DFT results

- Sm3AuO6 (P-1), neutral O vacancy, O-rich: r²SCAN energy of formation 2.57 eV
- La2W3O12 (C2/c): HSE calculated minimum direct band gap 5.43 eV
- Be₂MgS₃ (Cc), Si_S: r²SCAN, against HSE06's band edges donor level below the CBM 2.27 eV, defect acceptor level above the valence band edge 2.78 eV, trap depth of the deepest defect level, relative to the nearest band edge 1.85 eV
- AlRhTm (Pnma): r²SCAN mass density 9.01 g/cm3, energy relative to the most stable decomposition products -48 meV atom⁻¹, N(EF) 0.49 per eV per atom
- SiAs (P3̄m1): r²SCAN+D4 shear modulus G 23 GPa, modulus of elasticity 58 GPa
- ordered Mg₀.₂₅Hg₀.₇₅S (I4̄2m): r²SCAN formation energy per atom -0.56 eV atom⁻¹
- Rh₆FeB₃ (Cm): r²SCAN V/N 11.4 Å³ per atom
- CuTi₅ (Cmmm): r²SCAN shear modulus G 45 GPa, modulus of elasticity 118 GPa
- (1 0 0)-oriented ordered In₀.₇₅Al₁.₂₅O₃ surface (Ia3̄d): r²SCAN (remark: may be polar) surface energy γ 2.03 J/m^2
- SmTiCo11 (Imm2): r²SCAN (remark: 4f levels left out) calculated band gap 0.00 eV
- SnCuPt₆ (Fm3̄m): MS2 calculated band gap 0.00 eV
- (2 1 0)-oriented PtCaGe surface (Pnma): GGA-PBEsol WF 3.50 eV
- TaAlN₂ (P6₃/mmc): r²SCAN net spin moment 0.00 μB/atom
- (1 1 2)-oriented WCuBa₂O₆ surface (I4/mmm): r²SCAN ionization potential (IP) 5.54 eV
- PbGe₃Se₄ (Pmc2₁): r²SCAN+rVV10 net spin moment 0.00 μB/atom
- GaCdCuSe₃ (Cm): HSE calculated minimum direct band gap 0.83 eV, calculated band gap including spin-orbit coupling 0.80 eV, mass density 5.49 g/cm3, energy relative to the most stable decomposition products 24 meV atom⁻¹
- Hg4Te3Se (P-43m): r²SCAN formation energy per atom -0.20 eV atom⁻¹
- Ba2Ti6O13 (C2/m), (110) surface: r²SCAN surface energy γ 0.99 J/m^2
- TiSn9O20 (C2/m): HSE calculated band gap 3.27 eV
- AuLa₃N (Pnma): r²SCAN compression modulus 75 GPa
- ZnY₂Se₄ (Fd3̄m): r²SCAN+rVV10 net spin moment 0.00 μB/atom
- SrTl₂Te₂ (R3̄m): r²SCAN+rVV10 net spin moment 0.00 μB/atom
- HfZn₂O₄ (C2/m): r²SCANh V/N 12.7 Å³ per atom
- ordered Mg₀.₈Cd₀.₂Te (P3m1): DD-RSH-CAM with spin-orbit coupling calculated band gap 2.89 eV
- (1 1 6)-oriented Zn₃Ir₄Si surface (I4/mmm): r²SCAN WF 4.83 eV
- Zn₄Rh₂Pr (I4/mmm): r²SCAN V/N 16.1 Å³ per atom
- Zn₄Pt₄Gd₃ (Immm): r²SCAN compression modulus 116 GPa
- VCu₂KS₄ (Ama2): HSE net spin moment 0.00 μB/atom
- La4SnTe3 (I4/mmm): r²SCAN+rVV10 elongation of the equilibrium crystal habit 1.02, flatness of the equilibrium crystal shape 1, weighted surface energy of the Wulff shape 0.65 J/m^2, 5 nm particle formation energy -1.469 eV atom⁻¹, sphericity Ψ of the equilibrium particle shape 0.82
- (1 0 1̄)-oriented Zr₂HfC₂ surface (C2/m): r²SCAN surface energy γ 1.96 J/m^2
- Mo₃TlSe₃ (P6₃/m): r²SCAN formation energy per atom -0.59 eV atom⁻¹
- Pd₄₈BP₁₅ (Cm): GGA-PBEsol compression modulus 180 GPa